Calculated properties

- magnesium aluminum oxide [Fd-3m], mode I cleavage on (311), spinel structure, a cut that shares one atomic plane's atoms between the two sides, with O outermost on both sides: r²SCAN+rVV10 on r²SCAN geometries (remark: not checked against measurements; may depend on the slab's thickness) relaxed work of separation W_sep in the 1×1 surface cell (both surfaces combined) 4.54 J m-2
- CH2NH* → CH2N* + H* on the Mo/Si-terminated (110) surface of tetragonal MoSi2: harmonic transition-state theory on optB88-vdW//rev-vdW-DF2 (remark: the same calculation in rev-vdW-DF2 missed its lab check on barriers) decadic logarithm of the forward rate coefficient in s⁻¹ at 200 °C -0.2, decadic logarithm of the forward rate coefficient in s⁻¹ at 300 °C 2.3, decadic logarithm of the forward rate coefficient in s⁻¹ at 400 °C 4.0, log10 kb (s⁻¹ per site, unit coverages) at 300 °C -0.4, log10 of the reaction probability per incident gas molecule at 300 °C 0.0
- N2H4(ads) → NH2NH(ads) + H(ads) on Rh(111) at a Cl precoverage of 6.0 nm⁻², lateral cell area: 1.01 nm²: harmonic transition-state theory on rev-vdW-DF2 (remark: this method missed its lab check on clean surfaces' barriers; any barrier to entering the layer is left out) log10 of the reactive sticking coefficient at 300 °C, neglecting site blocking by the layer 0.0
- a-Si3N4 with 4.3 NH2/nm² and 4.3 NH/nm², reaction N-H* + Ru(tmm)(CO)3 → N-Ru(CO)3(tmm·H)* (Ru(tmm)(CO)3 = tricarbonyl(trimethylenemethane)ruthenium) at a full inhibitor layer of benzotriazole (bound by benzotriazole + NH2* → C6H4N3* + NH3; 3.4 per nm²), in-plane cell area 1.16 nm², pressure of the gas 10 Pa: transition-state theory on r²SCAN+rVV10 (remark: not checked against measurements; a higher saddle may lie on the way; from a constrained structure, not a true saddle; its edge-sharing tetrahedra may be unusually reactive; one patch of a glass that a learned potential made; the product can fall back, so it assumes a further step that takes 1 s; the slab has a lower form; the true top may be higher; with estimated vibrations) log10(r_net / s⁻¹) per site at 150 °C, competing reactions neglected -34.4, log10(r_net / s⁻¹) per site at 250 °C, competing reactions neglected -30.4, log10(r_net / s⁻¹) per site at 350 °C, competing reactions neglected -27.7